{"formula": "AgCuCdSiTe₄", "sg": "No. 82", "xc": "r2SCAN meta-GGA", "clamped-ion permittivity ε_∞ computed with the r2SCAN functional": 10.27}
{"formula": "SrNb2O4", "sg": "Pbcm", "xc": "r2SCAN meta-GGA", "clamped-ion permittivity ε_∞ computed with the r2SCAN functional": 7.84}
{"formula": "Be₂PN₃", "sg": "No. 36", "xc": "r2SCAN meta-GGA", "clamped-ion permittivity ε_∞ computed with the r2SCAN functional": 4.34}
{"formula": "ZnInGaO₄ (IGZO)", "sg": "No. 160", "xc": "r2SCAN meta-GGA", "clamped-ion permittivity ε_∞ computed with the r2SCAN functional": 4.09, "experiment": "ZnInGaO4 (phase not stated): electronic permittivity 3.6"}
{"formula": "beta-strontium carbodiimide", "sg": "No. 166", "xc": "r2SCAN meta-GGA", "clamped-ion permittivity ε_∞ computed with the r2SCAN functional": 3.02}
{"formula": "CdAlSbS", "sg": "No. 160", "xc": "r2SCAN meta-GGA", "clamped-ion permittivity ε_∞ computed with the r2SCAN functional": 7.65}
{"formula": "chalcopyrite copper thiogallate", "xc": "r2SCAN meta-GGA", "clamped-ion permittivity ε_∞ computed with the r2SCAN functional": 7.42, "experiment": "electronic permittivity 6.15 (298 K)"}
{"formula": "Zn4Si2O7(OH)2·H2O", "sg": "Imm2", "xc": "r2SCAN meta-GGA", "clamped-ion permittivity ε_∞ computed with the r2SCAN functional": 2.68}
{"formula": "defect chalcopyrite CdAl₂Te₄", "xc": "r2SCAN meta-GGA", "clamped-ion permittivity ε_∞ computed with the r2SCAN functional": 7.16}
{"formula": "cadmoselite (cadmium(II) selenide)", "xc": "r2SCAN meta-GGA", "clamped-ion permittivity ε_∞ computed with the r2SCAN functional": 6.37, "experiment": "electronic permittivity 6"}
{"formula": "wurtzite-stannite Li₂CdGeS₄", "xc": "r2SCAN meta-GGA", "clamped-ion permittivity ε_∞ computed with the r2SCAN functional": 4.58}
{"formula": "CuAlBr₄ (cuprous aluminum tetrabromide)", "sg": "No. 112", "xc": "r2SCAN meta-GGA", "clamped-ion permittivity ε_∞ computed with the r2SCAN functional": 3.50}
{"formula": "Na₂CuAs", "sg": "No. 63", "xc": "r2SCAN meta-GGA", "clamped-ion permittivity ε_∞ computed with the r2SCAN functional": 9.29}
{"formula": "GaAl₂P₃", "sg": "No. 9", "xc": "r2SCAN meta-GGA", "clamped-ion permittivity ε_∞ computed with the r2SCAN functional": 7.96}
{"formula": "In₂TeO₆ (indium tellurate)", "sg": "No. 150", "xc": "r2SCAN meta-GGA", "clamped-ion permittivity ε_∞ computed with the r2SCAN functional": 3.98}
{"formula": "ZnAlAsSe", "sg": "R3m", "xc": "r2SCAN meta-GGA", "clamped-ion permittivity ε_∞ computed with the r2SCAN functional": 7.30}